Computed values

PtPdGe (P-62m) by MS2 => E_form -0.55 eV per atom
Na₂CuBr₃ (P3̄m1) by PBE+D3(BJ) => E_form -1.33 eV per atom